With PBE0-D3(BJ) on r2SCAN+rVV10 geometries, we obtain for one CH4 molecule in normal-density amorphous SiO₂ generated by bond switching (at one cell's bottleneck, in a ring of 7 Si and 7 O atoms, centred 2.22 Å from the nearest atom of the undisturbed glass, closest contact H to O 2.11 Å) (remark: not checked against measurements; the glass is a bond-switching model) an E_a for permeation (highest transition state on the easiest route through the glass vs. the free gas) of 1.70 eV and a diffusion barrier (highest point on the lowest-barrier path through the glass, relative to the lowest-energy site) of 2.06 eV.
With r2SCAN, we obtain for an O atom (bonded to 3 Ga; 2.79 Å from the defect) at an O vacancy (charge +2; the missing O was bonded to 2 Ga and 1 Zn; nearest metals Ga at 2.5 Å, Ga at 2.9 Å, Zn at 3.0 Å, Ga at 3.6 Å and In at 3.8 Å) in InGaZnO₄ (amorphous, low density, 4.75 g/cm³) (remark: such values missed their lab check; a learned potential made the glass) a ¹⁷O quadrupolar coupling constant C_Q of 4.85 MHz and an EFG asymmetry parameter η of 0.68.